Calculated properties

Task: estimate the r²SCAN+rVV10 result for the reaction Te-O + NH3 → Te-NH2 + H-O of one molecule with one Te-O bond in amorphous-phase TeO2 (at one 2.12 Å Te–O bond picked for a low product, with the attacked Te bonded to 4 O, and the leaving O to 2 Te at 141° to the bond, with the molecule next to it before reaction) (remark: a learned potential made the glass; other bonds change too).
Answer: Te···O separation of the attacked centre and the leaving atom 2.15 Å, distance from the molecule-derived N to the attacked Te site 2.48 Å, r(N_mol···H_transferred) 1.02 Å and interatomic distance between the departing O and the migrating H 2.31 Å